K2Mg5O30Sb6SnSr2TeTi (#143)
functional: r2SCAN
net magnetic moment μ: 0.00 Bohr magnetons per atom

CaLaGaHfO6 (Pc)
functional: r2SCAN
net magnetic moment μ: 0.00 Bohr magnetons per atom

Au2TlAl3 (R-3m)
functional: r2SCAN
net magnetic moment μ: 0.00 Bohr magnetons per atom

ZnTeO4 (P21/c)
functional: r2SCAN
net magnetic moment μ: 0.00 Bohr magnetons per atom

Co2CrGe (#225)
functional: r2SCAN
net magnetic moment μ: 1.00 Bohr magnetons per atom

HfMoSi2 (#55)
functional: r2SCAN
net magnetic moment μ: 0.00 Bohr magnetons per atom

CsN3O6Ti6 (#162)
functional: PBEsol
net magnetic moment μ: 0.00 Bohr magnetons per atom

KNaPd2P4 (P-1)
functional: r2SCAN
net magnetic moment μ: 0.00 Bohr magnetons per atom

LiZn3Zr2 (#166)
functional: r2SCAN
net magnetic moment μ: 0.39 Bohr magnetons per atom

SrHf2ZrN4 (R-3m)
functional: r2SCAN
net magnetic moment μ: 0.00 Bohr magnetons per atom

GaN3Ra3 (#123)
functional: r2SCAN
net magnetic moment μ: 0.00 Bohr magnetons per atom

Bi2La4Ni (#122)
functional: PBEsol
net magnetic moment μ: 0.00 Bohr magnetons per atom

C8Hf2O8YZr10 (#12)
functional: r2SCAN
net magnetic moment μ: 0.00 Bohr magnetons per atom

Y2Zn (#62)
functional: r2SCAN
net magnetic moment μ: 0.00 Bohr magnetons per atom

Ge2LaMn2 (#139)
functional: r2SCAN
net magnetic moment μ: 0.00 Bohr magnetons per atom
lab value: saturation moment per atom 0.6 μB (ThCr2Si2 type, powder, 4.2 K, at 20 kOe, Faraday method)

BIBO (BiBO)
functional: HSE06
net magnetic moment μ: 0.00 Bohr magnetons per atom

Ba2BiInO6 (#12)
functional: r2SCAN
net magnetic moment μ: 0.00 Bohr magnetons per atom

AlCoSr (#129)
functional: r2SCAN
net magnetic moment μ: 0.00 Bohr magnetons per atom

Ga2(CN2)3 (R-3c)
functional: HSE06
net magnetic moment μ: 0.00 Bohr magnetons per atom

Fe3Rh2Ga (P-3m1)
functional: r2SCAN
net magnetic moment μ: 1.61 Bohr magnetons per atom

AsCa4S4Sm (#87)
functional: r2SCAN+rVV10
remark: 4f moments left out
net magnetic moment μ: 0.00 Bohr magnetons per atom

Ni3Pd13 (#38)
functional: r2SCAN
net magnetic moment μ: 0.46 Bohr magnetons per atom

CaGe (#63)
functional: r2SCAN
net magnetic moment μ: 0.00 Bohr magnetons per atom

Sr5BiP2F (I4/mcm)
functional: r2SCAN
net magnetic moment μ: 0.00 Bohr magnetons per atom

LiNaO7Sn3 (#2)
functional: r2SCAN+rVV10
net magnetic moment μ: 0.00 Bohr magnetons per atom

X2-yttrium monosilicate
functional: HSE06
net magnetic moment μ: 0.00 Bohr magnetons per atom

Al6MoRe2 (#21)
functional: r2SCAN
net magnetic moment μ: 0.00 Bohr magnetons per atom

Os2ZrSi (Fm-3m)
functional: r2SCAN
net magnetic moment μ: 0.00 Bohr magnetons per atom

Dy12Ti2Si10O41 (C2/m)
functional: r2SCAN
remark: 4f moments left out
net magnetic moment μ: 0.00 Bohr magnetons per atom

KLaMg4N12Zn12 (#149)
functional: r2SCANh
net magnetic moment μ: 0.00 Bohr magnetons per atom

lithium tungsten oxide (Li2WO4) (#122)
functional: r2SCAN
net magnetic moment μ: 0.00 Bohr magnetons per atom

CoMn (#65)
functional: r2SCAN
net magnetic moment μ: 0.00 Bohr magnetons per atom